First-principles data

Crystal & Symmetry & Case & experiment & Method & Remark & Conduction band minimum below the vacuum level [eV] \\
\hline
SnO2 (001) & Pnma, No. 62 & slab thickness = 16.9 Å & SnO2 (P42/mnm): electron affinity 4.5 eV & MVS & - & 6.21 \\
BaZnOS & P3m1 & (11-20) surface, 8.0 Å film & - & PBEsol & - & 1.94 \\
LaO2 (010) & Amm2, No. 38 & slab thickness = 5.6 Å & - & r²SCAN & - & 2.22 \\
K2VBr6 (111) & Fm-3m, No. 225 & slab thickness = 5.9 Å & - & HSE06 & doubtful & 5.22 \\
AcTlSe2 (11-20) & R-3m, No. 166 & slab thickness = 9.0 Å & - & sX-LDA & - & 2.59 \\
MgCdS2 & Pmmn & (010) surface, 10.6 Å film & - & PBEsol & - & 3.98 \\
Bi2Sb4SeTe8 & Cm, No. 8 & two-dimensional crystal, 2 monolayers & - & r²SCAN+D3(BJ) & doubtful & 4.24 \\
CsInBr3 & Fm-3m & (110) surface, 16.1 Å film & - & PBEsol & - & 4.49 \\
In2B2As3Sb & Cm & (010) surface, 7.4 Å film & - & EV93 & - & 3.84 \\
ordered Cd0.4Zn0.6S0.8Se0.2 (100) & Imm2, No. 44 & slab thickness = 7.9 Å & - & PBEsol & - & 4.01 \\
SnBiSbTe4 & P2/m, No. 10 & two-dimensional crystal, 2 monolayers & - & HISS & - & 4.24 \\
thortveitite-type Sc2Ge2O7 & C2/m & (110) surface, 10.3 Å film & - & r²SCAN+D3(BJ)-ATM & - & 2.84 \\
ordered W0.75Mo0.25STe & - & two-dimensional crystal & - & r²SCAN & - & 3.85 \\
Ag3AuS2 (010) & Ibam, No. 72 & slab thickness = 19.0 Å & - & r²SCAN+D3(BJ)-ATM & - & 3.62 \\
PbZrF6 & - & slab model of the (110) surface, ≈9 Å thick, F → Cl substitution at the outermost F sites & - & PBEsol & - & 3.62 \\
MoO2Cl2 & Pmc21, No. 26 & two-dimensional crystal, 1-layer & - & HISS+SOC & - & 5.87 \\